{"formula": "InScSe3", "sg": "R3m", "xc": "a fit to the RPA's screening (on r2SCAN's bands)", "inverse range of the screening [Å⁻¹]": 1.24}
{"formula": "Ga12PdGd4", "sg": "Im-3m", "xc": "r²SCAN", "formation energy [eV per atom]": -0.63}
{"formula": "Bi2GeTeO8", "sg": "P-1", "xc": "r²SCAN", "remark": "without LO-TO splitting", "highest zone-center phonon frequency [cm⁻¹]": 765}
{"formula": "Na2PtO6H6", "sg": "P-3", "xc": "r2SCAN+rVV10", "bulk modulus [GPa]": 39}